DFT results

According to PBE0-D3(BJ)//ωB97X-D3(BJ), gaseous Y(EtCp) (name: (ethylcyclopentadienyl)yttrium) (remark: not checked against measurements; a ground state's spin is unsure) has an ionization energy without geometry relaxation of 5.26 eV, an adiabatic ionisation energy to the rearranged cation of 5.00 eV, a vertical electron affinity of 0.52 eV and an EA_ad of 0.59 eV.
At the r2SCAN-D4//rev-vdW-DF2 level, solid Zn(C9H16NO2)2 (C9H16NO2 has SMILES COCCCN=C(C)C=C(C)[O-]) (molecular crystal, space group P2/c, 2 formula units per primitive cell) (remark: the same calculation in rev-vdW-DF2 missed its lab check on differences between like compounds; melting and decomposition are ignored; this method overstates metal-organics' vapor pressures, on average over tenfold; a very soft mode may overstate the entropy and pressure) shows a log10(p_vap/Pa) at 25 °C of -5.1, a log10(p_vap/Pa) at 125 °C of 1.7, a log10(p_vap/Pa) at 175 °C of 3.9, a log10(p_vap/Pa) at 225 °C of 5.7 and a subl. temp. (VP = 1 mmHg) of 408 K.
At the transition-state theory on r2SCAN+rVV10 level, the reaction HBpin → B(pin)* + H* (HBpin = pinacolborane) on bare Cu(111) surface (lateral cell area 0.88 nm², under 10 Pa of gas) (remark: this method missed its lab check on sticking probabilities; assumes that the H is carried off) shows a lg(r_net / s⁻¹) per site, competing pathways excluded, T = 150 °C of 4.3, a lg(r_net / s⁻¹) per site, competing pathways excluded, T = 250 °C of 4.1, a lg(r_net / s⁻¹) per site, competing pathways excluded, T = 350 °C of 3.8 and a lg(r_net / s⁻¹) per site, competing pathways excluded, T = 450 °C of 3.5.
At the HSE06 on r2SCAN+rVV10 geometries level, wurtzite Ga0.75Sc0.25N with Lu on 2.08% of the cation sites (stress-free, one quasi-random Ga35Sc12LuN48 cell, uniform polarization reversal through the layered hexagonal structure) shows a computed energy band gap (at the transition state) of 2.73 eV.
At the LC-ωPBE-D3(BJ)/SMD//B3LYP-D4 level, the aqueous oxidation of the Si-H bond of Si(SiH3)3-H (a cluster model of silicon) by H2O2 with H3O⁺ (+3 explicit H2O, [preassociated etchant] = 1 M, one-step oxidation) (remark: this method missed its lab check; the change with temperature is unreliable) shows a log10 of the Eyring rate constant per bond (s⁻¹) at 80 °C and 1 M preassociated etchant of -12.3.
According to ωB97M-V//ωB97X-D3(BJ), gaseous Co(SiCl3)(CO) (name: carbonyl(trichlorosilyl)cobalt) has a multiplicity of the electronic ground state of 3.
At the DFT (LDA) level, ZrO2 (Pca2₁) doped with Si at 6.25% of the cation sublattice (ε = -1% (biaxial), (111) film, Zr30Si2O64 SQS supercell, uniform P reversal, oxygen moving across the cation planes via a Pbcm structure) (remark: not checked against measurements) shows an energy barrier for polarization reversal of 136.2 meV per formula unit, an energy of the switched state referenced to the as-built state, dopants staying on the same sites of -3.9 meV per formula unit and a ½ΔP on switching, c-axis component of 78.6 μC/cm2.
According to PBEsol ΔSCF on r2SCAN+rVV10 geometries, an N atom (bonded to 2 H, and to 2 Ta of the surface) of intact adsorbed NH2 on TaN(100) (cubic, clean, distorted) (adsorption density 0.65 nm⁻²) (remark: not checked against measurements; the thin slab distorts; the surface is metastable, as it has a lower form; the slab is probably too thin, so it may be 0.4 eV off) has a ΔBE(N 1s) vs. N bonded to 3 H in gas-phase NH3, after adding the work function Φ of the adsorbate-free surface of -3.40 eV.